At the optB88-vdW//r2SCAN+rVV10 level, the reaction C5H7O2* + H2 → Hacac + H* at a full inhibitor layer of acetylacetone (enol) (bound by Hacac + OH* → C5H7O2* + H2O; 3.0 per nm²) on hydroxylated monoclinic ZrO2 (-111) surface with a bridging OH density of 4.5 nm⁻² (supercell area of 1.33 nm²) (remark: r2SCAN+rVV10 missed its lab check on layers' densities and losses) shows an activation barrier (from the adsorbed state) of 2.29 eV, a transition-state energy (relative to the separated reactants) of 2.20 eV, a reaction energy (from the separated reactants to the adsorbed products) of 1.96 eV, a reaction energy (from the separated reactants to the separated products) of 2.85 eV and a desorption energy of the gaseous product of 0.88 eV.

According to ωB97M(2)//PBE0-D3(BJ), the gas-phase reaction SiBr2I2 → SiBr2 + I2 (remark: not checked against measurements) has a reaction enthalpy at 298 K of 278.6 kJ/mol.

According to HSE06 + Boltzmann transport with a constant mean free path, orthorhombic Rh2B [Pnma] (crystal structure from r2SCAN, cell edges b, a, c in order of increasing length) (remark: the same calculation in r2SCAN missed its lab check; a component's sign depends on the scattering that is assumed) has an ordinary weak-field Hall coefficient at 295 K (negative if electron-like) (field along a) of -1.02 ×10⁻¹⁰ m³/C, an ordinary weak-field Hall coefficient at 295 K (negative if electron-like) (field along b) of -2.68 ×10⁻¹⁰ m³/C, an ordinary weak-field Hall coefficient at 295 K (negative if electron-like) (field along c) of 0.070 ×10⁻¹⁰ m³/C and an ordinary weak-field Hall coefficient at 295 K (negative if electron-like) (averaged over directions) of -1.21 ×10⁻¹⁰ m³/C.

According to DD-PBE0 on HSE06 geometries, a Vac_Mg-Vac_Mg pair in rock-salt magnesium oxide (charge -2, spin 1, about D2h symmetry) has a net spin on all the Mg atoms of -0.01 electrons and a net spin on all the O atoms of 2.01 electrons.